Computed values

rhombohedral Ca$_{2}$Y$_{2}$P$_{3}$ (R$\bar{3}$m) by r²SCAN+rVV10 => enthalpy of formation -1.49 eV per atom